r²SCAN predicts that rhodium on the zinc site in MgZn₃Se₄ (space group P-43m, cubic) (chemically ordered alloy) has a Bader charge of the Rh atom in charge state +2 of 0.41 e, a Bader charge of the Rh atom in charge state +1 of 0.43 e, a Bader charge of the Rh atom in charge state 0 of 0.45 e and a Bader charge of the Rh atom in charge state -1 of 0.22 e.